Calculated properties

1. BiSbNb2O8 [P-1]: r²SCAN+D3(BJ)-ATM (remark: doubtful: it includes the strain energy of another functional's geometry) BiNbO4–SbNbO4 mixing energy (P-1 endmembers as reference) -6.219 meV atom⁻¹